According to r2SCAN, MoPd6Cu (P4/mmm) has a nearest-neighbour Mo–Pd distance of 2.72 Å, a minimum Pd–Pd interatomic distance of 2.72 Å and a nearest-neighbour Pd–Cu distance of 2.75 Å.